Ag2MgSSe3Si (space group Cm, #8); DFT (r2SCAN); NLO coefficient d_powder: 6.44 pm/V; largest nonlinear optical coefficient d with fundamental and second harmonic polarised in the same direction: 9.28 pm/V; Miller's delta: 0.052 pm/V
GeO (space group Pmn2_1, #31); r2SCAN+rVV10; average on-site force constant of Ge: 202 N/m; average on-site force constant of O: 175 N/m
H4O6P2Sr (space group P-1, #2), free carriers (electrons); HSE06 + spin-orbit coupling; maximum power factor per unit relaxation time (PF/τ) at 300 K: 15 ×10¹⁰ W/(m K² s); maximum power factor per unit relaxation time (PF/τ) at 600 K: 25 ×10¹⁰ W/(m K² s); maximum power factor per unit relaxation time (PF/τ) at 900 K: 27 ×10¹⁰ W/(m K² s)
M'-YTaO4 (space group P2/c); DFT (r2SCAN); specific heat c at T = 300 K: 0.344 J/g·K
BaCaZnSb2 (space group Cmc21); r2SCAN+rVV10 and r2SCAN; average LO phonon energy: 19 meV
CuPt-ordered In0.5Ga0.5P; DFT (r2SCAN); slope of the CB edge energy vs. temperature at T = 300 K in a fixed cell: -0.15 meV/K; zero-point renormalization of the conduction band minimum at fixed lattice parameters: -23 meV; CB edge energy shift ΔE_c at 300 K excluding lattice expansion: -55 meV
H2MgO6Se2 (space group P2_1/c, #14); DFT (r2SCAN); Mg RMS displacement per axis at 0 K: 0.053 Å; H RMS displacement per axis at 0 K: 0.125 Å; Se RMS displacement per axis at 0 K: 0.042 Å; O RMS displacement per axis at 0 K: 0.065 Å
Cu2TeS3 (space group Cc); DFT (r2SCAN) (remark: signs depend on the cell's orientation); Pockels coefficient r33: 6.37 pm/V; Pockels coefficient r11: -3.83 pm/V; Pockels coefficient r62: 3.52 pm/V; Pockels coefficient r42: 3.03 pm/V; Pockels coefficient r31: -2.54 pm/V; Pockels coefficient r21: 2.19 pm/V